Simulation summary

low-density amorphous InGaZnO4 (5.53 g/cm³), O atom (bonded to 3 Ga; 2.75 Å from the defect) at an O vacancy (charge +2; the missing O was bonded to 2 Ga and 2 Zn; nearest metals Zn at 2.1 Å, Ga at 2.3 Å, Ga at 2.4 Å, Zn at 2.4 Å and Ga at 2.9 Å)
functional: DFT (r2SCAN)
remark: such values missed their lab check; a learned potential made the glass
quadrupole coupling C_Q of ¹⁷O: 5.81 MHz
field-gradient asymmetry η: 0.61